Calculated properties

According to HSEsol, ZrAuAl [P6₃/mmc, no. 194] (+3% uniaxial strain along [11-20]) (remark: without LO-TO splitting) has a highest-frequency Γ mode without LO–TO splitting of 333 cm-1.
According to r2SCAN+D3(BJ), ZrTe₂S₆ [C2/m, no. 12] (-1% biaxial strain in the (001) plane) (remark: without LO-TO splitting) has a highest-frequency Γ mode without LO–TO splitting of 316 cm-1.
According to GGA-PBEsol, Cd2Sc2O5 [R3m] (remark: without LO-TO splitting) has a highest-frequency Γ mode without LO–TO splitting of 592 cm-1.
At the r2SCAN+D3(BJ)-ATM level, Zn₂PBr [I-42d, no. 122] (remark: without LO-TO splitting) shows a highest-frequency Γ mode without LO–TO splitting of 417 cm-1.
At the GGA-PBEsol level, La₂Zr₂O₅Te₂ [I4/mmm, no. 139] (at 6 GPa) (remark: without LO-TO splitting) shows a highest-frequency Γ mode without LO–TO splitting of 849 cm-1.
At the HSE06 level, Ru₂CuPtO₈ [Immm, no. 71] (remark: without LO-TO splitting) shows a highest-frequency Γ mode without LO–TO splitting of 813 cm-1.
According to PET-MAD-S 1.6 (machine-learned potential), ScCuSi [P6₃/mmc, no. 194] (-0.8% biaxial strain in the (0001) plane) (remark: without LO-TO splitting) has a highest-frequency Γ mode without LO–TO splitting of 370 cm-1.
According to MACE-MPA-0 (machine-learned potential), Ni₂AuGa [Fm-3m, no. 225] (remark: without LO-TO splitting) has a highest-frequency Γ mode without LO–TO splitting of 184 cm-1.
According to GGA-PBEsol, Ag₂SiS₃ [Cc, no. 9] (-2% uniaxial strain along [010]) (remark: without LO-TO splitting) has a highest-frequency Γ mode without LO–TO splitting of 564 cm-1.
According to MACE-MPA-0 (machine-learned potential), Al4As3Sb [R3m] (remark: without LO-TO splitting) has a highest-frequency Γ mode without LO–TO splitting of 354 cm-1.
At the r²SCAN level, CsRbGe₂F₆ [Pm, no. 6] (remark: without LO-TO splitting) shows a highest-frequency Γ mode without LO–TO splitting of 565 cm-1.
At the HSE06 level, Cd₅Hg₂S₆Se [Imm2, no. 44] (+1% uniaxial strain along [100]) (remark: without LO-TO splitting) shows a highest-frequency Γ mode without LO–TO splitting of 287 cm-1.